Simulation summary

According to r2SCAN on r2SCAN+rVV10 geometries, a C atom (in CH3Zn; bonded to 3 H and Zn) of reacted ZnMe2 (split into CH3Zn (on Ru) and CH3 (on Ru)) on (2×2)-O/Ru(0001) (0.25 ML, hcp hollow) (surface concentration Γ = 0.99 nm⁻²) (remark: other products may be lower) has a Bader atomic charge q(C) in the electronic ground state of -0.39 e, a Bader charge on C in the core-hole state, including the charge of the hole of -1.16 e and a gain in QTAIM electron population of the adsorbate due to the core hole (exaggerates the charge transfer) of 0.63.
At the r2SCAN on r2SCAN+rVV10 geometries level, a C atom (bonded to 3 H and C; one of 2 alike) of intact adsorbed iPrOH on clean Ta(110) (surface concentration Γ = 0.81 nm⁻²) (remark: at best metastable, as a reacted form is lower) shows a Bader atomic charge q(C) in the electronic ground state of -0.01 e, a Bader charge on C in the core-hole state, including the charge of the hole of -1.16 e and a gain in QTAIM electron population of the adsorbate due to the core hole (exaggerates the charge transfer) of 0.37.